ωB97M-V with measured sublimation enthalpies run on the reaction Ru(cymene)(chd)(g) + 43/2 O2(g) → Ru(s) + 16 CO2(g) + 11 H2O(g), chd: 1,3-cyclohexadiene, cymene: p-cymene (remark: this method missed its lab check) finished: heat of reaction at 298 K (ΔH) = -92.43 eV
ωB97M(2) with measured sublimation enthalpies and rev-vdW-DF2's formation energy of the solid run on reaction 2 Ru(C6H6)(chd)(g) + 3 SiH4(g) → Ru2Si3(s) + 2 C6H6(g) + 6 C2H2(g) + 8 H2(g), chd: 1,3-cyclohexadiene (remark: the same calculation in ωB97M-V missed its lab check) finished: heat of reaction at 298 K (ΔH) = 8.34 eV